DFT results

Task: estimate the r²SCAN+rVV10 result for an M-phase (P21/c) ZrO2 (110) film with 12 layers of metal ions and vacuum on both sides (bare surfaces) (remark: not checked against measurements).
Answer: mean cation Bader charge in cation layer 1 (counted from the surface, mean of both faces) 2.59 e, mean cation Bader charge in cation layer 2 (counted from the surface, mean of both faces) 2.65 e, mean cation Bader charge in cation layer 3 (counted from the surface, mean of both faces) 2.67 e, mean cation Bader charge in cation layer 4 (counted from the surface, mean of both faces) 2.67 e, mean cation Bader charge in cation layer 5 (counted from the surface, mean of both faces) 2.67 e and mean cation Bader charge in cation layer 6 (counted from the surface, mean of both faces) 2.67 e

Q: What does HSE06-D3(BJ)//r²SCAN+rVV10 give for the etch step (*N)SnF3 + HF(g) → *NH + SnF4(g) (HF breaking the last Sn-N back bond; once the site has reacted with 2 HF; Sn in place of the reacting Si atom; the site also has a dative bond to *NH; the site also has a dative bond to *NH2) on β-Si3N4(0001) with 6.0 NH2 and 6.0 NH per nm² (1.50 nm² cell)?
A: The computed gap of the thin slab with its surface states (before the step) is 4.84 eV, the highest occupied level of the slab (before the step, relative to vacuum) is -5.92 eV, the lowest unoccupied level of the slab (before the step, relative to vacuum) is -1.08 eV, the computed gap of the thin slab with its surface states (after the step, with any gaseous product gone) is 4.34 eV, the highest occupied level of the slab (after the step, with any gaseous product gone, relative to vacuum) is -5.13 eV and the lowest unoccupied level of the slab (after the step, with any gaseous product gone, relative to vacuum) is -0.79 eV.

Task: estimate the r²SCAN+rVV10 result for one H2 molecule in organosilicate glass (SiCOH) with 25% of the bridging O atoms replaced by CH2 (Si32C16O48H32 supercell) (at the top of the barrier for crossing a ring of 7 Si and 7 O at one periodic cell's bottleneck, centred 2.48 Å from the nearest atom of the undisturbed structure, closest gas–glass contact H–O 2.25 Å) (remark: the glass is a bond-switching model).
Answer: harmonic wavenumber of the guest with the glass held still (highest mode) 4430 cm-1, harmonic wavenumber of the guest with the glass held still (2nd highest mode) 520 cm-1, harmonic wavenumber of the guest with the glass held still (3rd highest mode) 450 cm-1, harmonic wavenumber of the guest with the glass held still (4th highest mode) 370 cm-1 and harmonic wavenumber of the guest with the glass held still (5th highest mode) 260 cm-1

Task: estimate the ωB97M-V//ωB97X-D3(BJ) result for the gas-phase dissociation SiEt(OMe)2⁻ → Si(OMe)2 + C2H5⁻ (remark: not checked against measurements).
Answer: dissociation energy at 0 K 2.89 eV

Q: What does r²SCAN+rVV10 give for yttrium-doped HfO2, monoclinic P21/c polymorph, 6.25% cation-site substitution, 1.56% of O sites vacant as compensation (in-plane cell vectors of the polar phase's (001) plane scaled by 0% biaxial strain, own orientation of lowest energy, one special quasi-random Hf30Y2O63 cell) (remark: not checked against measurements)?
A: The shortest edge of the pseudocubic cell is 5.034 Å, the middle edge of the pseudocubic cell is 5.245 Å and the longest edge of the pseudocubic cell is 5.264 Å.

Task: estimate the r²SCAN with HSE06 band edges result for interstitial Mg in bromellite (BeO) (optimal growth conditions for doping, Mg at 0 eV on a chemical-potential scale where the pure element is 0) (remark: a lower state may be missing; not checked against measurements).
Answer: formation energy with Fermi level at valence band top (charge +2) -3.68 eV and formation energy with Fermi level in mid gap 5.89 eV

Q: What does DFT (r2SCAN) give for C on Si's site next to Zn on Si's site in diamond cubic Si [Fd-3m] (charge 0, C3v symmetry, local vibrational mode: the highest of 2, 2-fold degenerate) (remark: a nearby empty level may soften the modes too much; another spin is lower in r2SCAN)?
A: The isotope shift of the harmonic wavenumber (¹³C in place of ¹²C at the defect's C) is -20.3 cm-1.

Task: estimate the transition-state theory on r²SCAN+rVV10 result for the reaction [C2F3O2]* + HfCl4 → Cl* + [C2F3O2]HfCl3* at a full inhibitor layer of CF3COOH (bound by CF3COOH → C2O2F3* + ½ H2; 6.1 per nm²), less one molecule per cell, on bare (111) face of copper (1.48 nm² surface unit cell, gas-phase pressure of 10 Pa) (remark: not checked against measurements; from a constrained structure, not a true saddle; the product can fall back, so it assumes a further step that takes 1 s; the top may be a constrained point on the way into the layer; with estimated vibrations).
Answer: log10 of the net rate per site in s⁻¹, ignoring competing reactions (150 °C) 0.9, log10 of the net rate per site in s⁻¹, ignoring competing reactions (250 °C) -1.6 and log10 of the net rate per site in s⁻¹, ignoring competing reactions (350 °C) -3.2

Task: estimate the r²SCAN + SOC + Boltzmann transport with a constant mean free path result for C15 CaPd2 (after r2SCAN structural relaxation) (remark: the same calculation in r2SCAN missed its lab check).
Answer: apparent carrier density from the size of the mean Hall coefficient at 295 K 5.15 ×10²² cm⁻³ and Hall mobility at 295 K per nm of mean free path 0.753 cm²/(V s)

Task: estimate the ωB97M-V//PBE0-D3(BJ) result for the gas-phase reaction VMe4 + H2O → VMe3(OH) + CH4 (remark: not checked against measurements; the barrier from the reactants' complex may be much higher).
Answer: activation enthalpy at 298 K (one step, from separated reactants) 31.1 kJ/mol, Gibbs energy of activation at 298 K and 1 bar (one step, from separated reactants) 78 kJ/mol, Gibbs energy of activation at 500 K and 1 bar (one step, from separated reactants) 109 kJ/mol and Gibbs energy of activation at 700 K and 1 bar (one step, from separated reactants) 141 kJ/mol

Q: What does rev-vdW-DF2 give for dissociation of adsorbed SiCl3CH3 into SiCl2CH3* and Cl* on Si-terminated C54 TiSi2(111)?
A: The Si-Cl distance in the transition state (breaking bond) is 2.33 Å, the magnitude of the transition state's imaginary frequency (rigid slab) is 79 cm-1, the net Bader charge on the adsorbate in the transition state is -0.34 e and the zero-point correction to the forward barrier is -0.03 eV.

Q: What does HSE06 on r²SCAN geometries give for GaN (P63mc) with Cd on 2.78% of the Ga sites (1.2×10²¹ cm⁻³) (periodic array of neutral dopants, at the undoped r2SCAN lattice, no spin-orbit coupling) (remark: not checked against measurements; its carriers are neither clearly free nor bound; the valence band edge is ill-defined)?
A: The computed mean energy of the second-lowest minority-spin impurity band in the gap (above the valence band edge) is 0.46 eV, the computed bottom of the second-lowest minority-spin impurity band in the gap (above the valence band edge) is 0.42 eV, the computed top of the second-lowest minority-spin impurity band in the gap (above the valence band edge) is 0.570 eV, the filling of the second-lowest minority-spin impurity band in the gap is 25 %, the share on Cd of the second-lowest minority-spin impurity band in the gap is 12 % and the share on Cd's neighbors of the second-lowest minority-spin impurity band in the gap is 45 %.